Computed values

rev-vdW-DF2 run on HCOOH* dissociating to HCO* + OH* on Ir(111) carrying 1.2 preadsorbed (EtCp) per square nanometre, in-plane cell area 1.61 nm² (remark: this method missed its lab check on clean surfaces' barriers) finished: energy barrier for the surface reaction from the adsorbed initial state = 0.27 eV, reverse activation energy relative to the separately adsorbed products = 0.27 eV